First-principles data

CsDyCdTe3 in Cmcm, no. 63 by r²SCAN+rVV10 -> nearest neighbours (Cd–Te) 2.79 Å, nearest neighbours (Dy–Te) 3.11 Å, nearest neighbours (Cs–Te) 3.81 Å
FeNi5Rh4 in C2/m, no. 12 by r²SCAN -> nearest neighbours (Ni–Rh) 2.51 Å, nearest neighbours (Ni–Ni) 2.55 Å, nearest neighbours (Fe–Rh) 2.57 Å
Ti4Cu2In5 in P2/m, no. 10 by r²SCAN -> nearest neighbours (Cu–Cu) 2.49 Å, nearest neighbours (Ti–Cu) 2.60 Å, nearest neighbours (Cu–In) 2.73 Å, nearest neighbours (In–In) 2.94 Å
BaMgMoF7 in P21/c by r²SCAN+U -> nearest neighbours (Mg–F) 1.91 Å, nearest neighbours (Mo–F) 2.03 Å, nearest neighbours (Ba–F) 2.61 Å
Cs2KGeBr5 in Cmc21, no. 36 by r²SCAN+rVV10 -> nearest neighbours (Ge–Br) 2.50 Å, nearest neighbours (K–Br) 3.21 Å, nearest neighbours (Cs–Br) 3.52 Å
Cs2CeGe3O9 in P63/m, no. 176 by r²SCAN -> nearest neighbours (Ge–O) 1.73 Å, nearest neighbours (Ce–O) 2.24 Å, nearest neighbours (Cs–O) 3.14 Å
Y4Au3Sn in Pmm2, no. 25 by r²SCAN -> nearest neighbours (Y–Au) 2.96 Å, nearest neighbours (Au–Sn) 2.99 Å
AuGaTe3 in P-1, no. 2 by r²SCAN+rVV10 -> nearest neighbours (Ga–Te) 2.59 Å, nearest neighbours (Au–Te) 2.68 Å
Cs6HBr2Cl3 in C2/m by r²SCAN+rVV10 -> nearest neighbours (Cs–H) 3.35 Å, nearest neighbours (Cs–Cl) 3.42 Å, nearest neighbours (Cs–Br) 3.54 Å
TlSr2PuBr8 in P2/m, no. 10 by r²SCAN+rVV10 -> nearest neighbours (Pu–Br) 2.85 Å, nearest neighbours (Sr–Br) 2.98 Å, nearest neighbours (Tl–Br) 3.17 Å
Ni24Ir5 in I-43m, no. 217 by r²SCAN -> nearest neighbours (Ni–Ni) 2.31 Å, nearest neighbours (Ni–Ir) 2.45 Å
TlPmGeBr6 in P312, no. 149 by r²SCAN+rVV10 -> nearest neighbours (Ge–Br) 2.80 Å, nearest neighbours (Pm–Br) 2.87 Å, nearest neighbours (Tl–Br) 3.26 Å
K2PbZrTe4 in P2/m, no. 10 by r²SCAN+rVV10 -> nearest neighbours (Zr–Te) 2.91 Å, nearest neighbours (Pb–Te) 3.18 Å, nearest neighbours (K–Te) 3.39 Å
NaHgPaCl6 in P-31c, no. 163 by r²SCAN+rVV10 -> nearest neighbours (Pa–Cl) 2.56 Å, nearest neighbours (Na–Cl) 2.77 Å, nearest neighbours (Hg–Cl) 3.53 Å
PdAg2Au in I4/mmm, no. 139 by r²SCAN -> nearest neighbours (Ag–Au) 2.86 Å, nearest neighbours (Pd–Ag) 2.86 Å
Rb2FeI4 in P21 by r²SCAN+U+rVV10 -> nearest neighbours (Fe–I) 2.64 Å, nearest neighbours (Rb–I) 3.63 Å
CoPd3 in R-3m, no. 166 by r²SCAN -> nearest neighbours (Co–Pd) 2.59 Å, nearest neighbours (Pd–Pd) 2.72 Å
TaNb12Au3 in Pmmm by r²SCAN -> nearest neighbours (Nb–Nb) 2.54 Å, nearest neighbours (Nb–Au) 2.91 Å, nearest neighbours (Ta–Nb) 2.91 Å
KSr3BiO6 in R-3c, no. 167 by r²SCAN -> nearest neighbours (Bi–O) 2.13 Å, nearest neighbours (Sr–O) 2.60 Å, nearest neighbours (K–O) 2.62 Å
Fr3LiPb4 in Cmcm, no. 63 by r²SCAN -> nearest neighbours (Li–Pb) 3.01 Å, nearest neighbours (Pb–Pb) 3.05 Å, nearest neighbours (Fr–Pb) 3.93 Å
K4CdPd3O8 in C2/m, no. 12 by r²SCAN -> nearest neighbours (Pd–O) 2.04 Å, nearest neighbours (Cd–O) 2.23 Å, nearest neighbours (K–O) 2.48 Å
AlPO4-31 by r²SCAN -> nearest neighbours (P–O) 1.52 Å, nearest neighbours (Al–O) 1.73 Å
Nb2Rh9Ga in P4/mmm by r²SCAN -> nearest neighbours (Nb–Rh) 2.68 Å, nearest neighbours (Rh–Ga) 2.71 Å, nearest neighbours (Rh–Rh) 2.71 Å
CsSb2F11 in P21/c, no. 14 by r²SCAN -> nearest neighbours (Sb–F) 1.87 Å, nearest neighbours (Cs–F) 3.06 Å
LiLa2VO6 in P-1, no. 2 by r²SCAN -> nearest neighbours (V–O) 1.69 Å, nearest neighbours (Li–O) 1.95 Å, nearest neighbours (La–O) 2.34 Å
RbCaTiBr6 in C2/c, no. 15 by r²SCAN+U+rVV10 -> nearest neighbours (Ti–Br) 2.59 Å, nearest neighbours (Ca–Br) 2.86 Å, nearest neighbours (Rb–Br) 3.35 Å
YCu3Pt4O12 in Im-3, no. 204 by r²SCAN -> nearest neighbours (Cu–O) 1.96 Å, nearest neighbours (Pt–O) 2.03 Å, nearest neighbours (Y–O) 2.58 Å
Ni3Pd4Cu in C2/m by r²SCAN -> nearest neighbours (Ni–Pd) 2.59 Å, nearest neighbours (Pd–Cu) 2.61 Å
CoPt5As in P4/mmm by r²SCAN -> nearest neighbours (Pt–As) 2.53 Å, nearest neighbours (Co–Pt) 2.76 Å, nearest neighbours (Pt–Pt) 2.76 Å
CdBeS2 in Pmc21 by r²SCAN -> nearest neighbours (Be–S) 2.10 Å, nearest neighbours (Cd–S) 2.52 Å
Ti8C3ON4 in R-3m, no. 166 by r²SCAN -> nearest neighbours (Ti–N) 2.08 Å, nearest neighbours (Ti–C) 2.12 Å, nearest neighbours (Ti–O) 2.19 Å
LiIBr5 in P-1 by r²SCAN+rVV10 -> nearest neighbours (Br–Br) 2.45 Å, nearest neighbours (Li–Br) 2.56 Å, nearest neighbours (I–Br) 2.58 Å